Calculated properties

crystal & space group & case & theory & remark & Seebeck coefficient at 600 K and a carrier concentration of 1e+18 cm⁻³ [μV/K] & Seebeck coefficient at 600 K and a carrier concentration of 1e+19 cm⁻³ [μV/K] & Seebeck coefficient at 600 K and a carrier concentration of 1e+20 cm⁻³ [μV/K] & Seebeck coefficient at 600 K and a carrier concentration of 1e+21 cm⁻³ [μV/K] \\
\hline
delafossite CuTaN$_{2}$ & R$\bar{3}$m & electrons in the conduction band & r²SCAN + spin-orbit coupling & The undoped crystal's own electrons and holes change the coefficient by 10 μV/K or more up to 10¹⁸ per cm³ at 600 K and up to 10¹⁹ at 900 K, and the second set's often at heavier doping and lower temperature too. Those values hang on the gap, and on giving electrons and holes the same relaxation time. r2SCAN usually makes a gap too narrow. HSE06 gives these bands a gap of 1.45 eV & -656 & -470 & -276 & -102 \\